Simulation summary

| compound | symmetry | case | theory | result |
|---|---|---|---|---|
| trigonal Sn2Ge13Si | P3m1 | +1.8% shear strain between [0001] and [11-20] | PET-OMAD-S (machine-learned potential) | energy relative to the unstrained cell 0.719 meV/atom; shear stress 0.529 GPa |
| tetragonal Sr2LaRuO6 | P4/mmm | on the lattice of Sr2ScRuO6 | r²SCAN | mean distance to the nearest neighbour 2.088 Å; mean distance from the La site to its 6 nearest neighbours 2.052 Å |